Simulation summary

CCSD(T)//ωB97X-D3(BJ) run on gas-phase dissociative electron attachment e⁻ + SeMe(OSiMe3) → SeMe + OSiMe3⁻ (remark: not checked against measurements) finished: reaction threshold energy from thermochemistry at 0 K = -0.16 eV
optB88-vdW//rev-vdW-DF2 run on surface step MoO2Cl2* + SiCl3* → MoO2Cl* + SiCl4* on the silicon-terminated (110) face of Mo5Si3 (remark: the same calculation in rev-vdW-DF2 missed its lab check) finished: E_act vs. separately adsorbed reactants = 1.04 eV
DFT (r2SCAN) run on amorphous In-Ga-Zn oxide (In:Ga:Zn = 2:1:3), O atom (bonded to 1 In, 1 Ga and 1 Zn; 3.94 Å from the defect) at an O vacancy (charge 0; the missing O was bonded to 1 In and 2 Zn; nearest metals Zn at 1.2 Å, In at 1.8 Å, Zn at 2.5 Å, Zn at 3.3 Å and Zn at 3.3 Å) (remark: such values missed their lab check; a learned potential made the glass) finished: C_Q(¹⁷O) = 4.98 MHz, quadrupole asymmetry parameter η = 0.49
hybrid DFT (HSE06) run on Al-on-In substitutional defect near the amorphous Al2O3/amorphous In3GaZn2O8 heterointerface, 2.3 Å from interface 1 in a-In3GaZn2O8, coordinated by 5 O (remark: one site in one model) finished: M_tot (spin) for charge state +1 = 1 μB, length of the shortest bond formed by the Al atom, with O, charge state +1 = 1.769 angstrom, IAO-based partial atomic charge on Al at total charge +1 = 1.22 e, largest atomic Hirshfeld spin population, on O, charge state +1 = 0.55 μB
HISS + transition-state theory with a kT/h prefactor run on a regular Si-N bond near the interface of nitrided SiO2 on the polar faces of 4H-SiC, 0.3 Å into the amorphous SiO2 from interface 1, the Si face, (0001), of 4H-SiC against nitrided SiO2, total charge 0, reaction: among the atoms of Si-N + HCl, a step that breaks Si-C and Cl-H and forms Si-Cl, Si-C and N-H (remark: one path at one site in one model; a more direct path may be much lower; more than one step, with one saddle converged; not checked against measurements) finished: log10 of the ZPE-corrected reverse rate constant in s⁻¹ at 125 °C = -8.6, log10 of the ZPE-corrected reverse rate constant in s⁻¹ at 400 °C = 0.4
DFT (r2SCAN) run on wurtzite GaN (P63mc), Cd on Ga's site next to Si on Ga's site, charge 0, C1 symmetry, local vibrational mode: the 6th highest of 10 found about its light atoms, mostly of atoms other than the defect's Si, in a phonon gap (remark: the defect has a further local mode, which wasn't calculated) finished: mode kinetic energy fraction on the 4th-largest contributor of 4 nearby N atoms = 0.06
r²SCAN+rVV10 run on T-phase (P42/nmc) Hf0.5Zr0.5O2 (101) film with 6 layers of metal ions and vacuum on both sides, orientation given in the axes of a 3.6 × 3.6 × 5.2 Å cell, Hf planes alternating with Zr planes, 2 H2O per surface, in-plane cell area 45 Å² (remark: not checked against measurements; sensitive to the arrangement of H) finished: percent change in the distance between cation planes 1 and 2 with respect to the bulk (counting from the side with the higher vacuum level) = 0.6 %, percent change in the distance between cation planes 2 and 3 with respect to the bulk (counting from the side with the higher vacuum level) = 0.3 %, percent change in the distance between cation planes 3 and 4 with respect to the bulk (counting from the side with the higher vacuum level) = 0.4 %
LAK on r²SCAN geometries run on indium zinc oxide (amorphous, 1 In per 2 Zn), In atom (bonded to 6 O at 2.10 to 2.31 Å), quenched structure 5, no defects (remark: such values missed their lab check, which had only other elements; a learned potential made the glass) finished: ¹¹⁵In NQCC (C_Q) = -170 MHz
r²SCAN+rVV10 run on BCl3 on AlN(10-10) (F on every top Al, H on every top N, one each), molecular adsorption, coverage 1.08 nm⁻² (remark: at best metastable, as a reacted form is lower in r2SCAN+rVV10) finished: substrate deformation energy E_def,sub = 0.01 eV, distortion energy of the adsorbate, E_dist,ads = 0.01 eV, interaction term of the adsorption energy, with adsorbate and surface in their deformed geometries = -0.50 eV, E_ads,nl (nonlocal dispersion part of the adsorption energy) = -0.28 eV, ΔZPE_ads = 0.01 eV, ω_max of the adsorbate (harmonic) = 968 cm⁻¹
RPBE run on a single Al adatom on Al(111) with Au in a quarter of its top layer (remark: not checked against measurements; the added element's arrangement is assumed) finished: hopping barrier along the easiest diffusion direction = 0.185 eV, Ea for exchange with a surface atom = 0.133 eV
HSE06-D3(BJ)//r²SCAN+rVV10 run on hydroxylated α-Al2O3(0001) slab carrying 15.3 bridging OH groups per square nanometre, reaction O-H* + Sn(tBu)(NMe2)3 → O-Sn(tBu)(NMe2)2* + HNMe2 (first ligand exchange), lateral cell size 1.37 nm² (remark: not checked against measurements) finished: reactant adsorption energy (negative if bound) = -1.22 eV, reaction energy from separated reactants to separated products at the most favorable site found = -1.50 eV, reaction energy from isolated reactants to adsorbed products (before desorption) = -0.24 eV
r²SCAN ΔSCF on r²SCAN+rVV10 geometries run on clean TiN(100) surface, surface Ti atom (bonded to H and 5 N; 0.1 Å above the adsorbate-free surface's top heavy atom) beside the adsorbed product of the step SiH4 → SiH3* + H*, 0.86 nm⁻² coverage (remark: its lab check passed, but had no case like this; the program warned about the relaxation's electronic state; the product may have lower forms) finished: Ti 2p3/2 binding energy shift relative to the substrate peak = 0.28 eV, initial-state contribution to the substrate-referenced titanium 2p3/2 binding-energy shift = 0.19 eV, final-state contribution to the Ti 2p3/2 core-level shift relative to the substrate peak = 0.09 eV
RPBE run on isolated Pt atom adsorbed at the B-type ledge of Hf(0001) (triangular microfacet geometry) (remark: the same calculation in r2SCAN+rVV10 missed its lab check on barriers) finished: terrace migration energy for hopping, upper terrace = 0.329 eV, energy barrier for an adatom at the upper step edge to descend by exchange with a step-edge atom = 0.852 eV, Ehrlich–Schwoebel barrier for exchange (step-descent saddle energy minus terrace saddle energy) = 0.470 eV
PBEsol on HSE06 geometries run on beta-Ga2O3 (C2/m), lithium at the gallium position neighboring iron at the gallium position (Li_Ga–Fe_Ga), charge +1, spin 3, on the Ga site with 4 O at a mean 1.84 Å and the Ga site with 6 O at a mean 2.00 Å, about C1 symmetry, nucleus: Fe with 6 O at 1.71 to 2.13 Å, part of the defect and with the most spin (remark: not a gapped ground state in this method) finished: N↑ − N↓ in the atom's Voronoi cell = 3.137 electrons
PBEsol ΔSCF on r²SCAN+rVV10 geometries run on hydroxylated bixbyite Y2O3(111) substrate with 3.1 × 10¹⁴ bridging OH groups/cm², surface Y atom (bonded to 6 O, and to O of the adsorbate; 1.5 Å below the adsorbate-free surface's top heavy atom; one of 2 alike) beside reacted HCOOH (split into CHO2 (on Y) and H (on O)), 0.52 nm⁻² coverage (remark: its lab check passed, but had no case like this; other products may be lower; less sure for a transition metal in a compound) finished: Y 3d5/2 binding energy shift relative to the substrate peak = 0.50 eV
transition-state theory on rev-vdW-DF2//r²SCAN+rVV10 run on otherwise clean Ge(111)-(2×2) with adatoms, reaction Br* + H* → HBr(g) (recombinative desorption) at an adatom and the nearest rest atom (Ge-Br and Sn-H), lateral cell area of 1.66 nm² (remark: r2SCAN+rVV10 missed its lab check on barriers; the products lie above the transition state) finished: lg(k/s⁻¹) at 300 °C = 6.8, lg(k/s⁻¹) at 400 °C = 7.8, lg(k/s⁻¹) at 500 °C = 8.5